Computed values

Pt3Al (space group I4/mcm), chromium replacing aluminum (Cr_Al), 1-in-8 replacement
functional: PBEsol+DMFT
largest lasting magnetic moment of any d shell in the paramagnetic regime: 3.464 μ_B
largest instantaneous d-shell magnetic moment: 3.708 μ_B

Y2PdAu3Ga4 (space group P-4m2)
functional: r²SCAN+SOC
density of states N(E) averaged over approximately EF ± 0.4 eV: 0.432 states/eV per atom

Zr2AuC (space group P63/mmc), silicon replacing carbon (Si_C), 1-in-8 replacement
functional: DFT (r2SCAN)
ΔE_sub: 2.06 eV

Ti2SiO6 (space group Cc)
functional: hybrid DFT (HSE06)
remark: doubtful: it includes the strain energy of another functional's geometry
mixing energy relative to SiO2 and TiO2 in the C2/c structure: 5.587 meV per atom

InGa3TeSe2S (space group Pm)
functional: HSE06+D3(BJ)
remark: doubtful: it includes the strain energy of another functional's geometry
E_form: -0.57 eV/atom

Ba2N6BrCl (space group Pm)
functional: hybrid DFT (HSE06)
mean nearest-neighbour (NN) distance of chlorine for a coordination number of 16: 3.516 Å
mean nearest-neighbour (NN) distance of bromine for a coordination number of 16: 3.519 Å

SrAu2ZnSn (space group I-4m2), neutral tin antisite on the gold site (Sn_Au), simulation box of 25 atoms
functional: r²SCAN-L
density of states N(E) averaged over approximately EF ± 0.4 eV: 0.414 states/eV per atom

Ba3SrNb2O9 (space group P-3m1), hydrogen replacing oxygen (H_O) (6-fold site), 1-in-18 replacement
functional: hybrid DFT (HSE06)
computed largest eigenvalue gap in the neighborhood of the Fermi level: 3.842 eV
computed E_LUMO − E_HOMO: 0.000 eV